Simulation summary

## FeCu2Al4 (R-3m), R-3m order with 50% unlike pairs
DFT (r2SCAN) results
total energy with respect to the R-3m configuration with 100% unlike-atom pairs: 75.80 meV per atom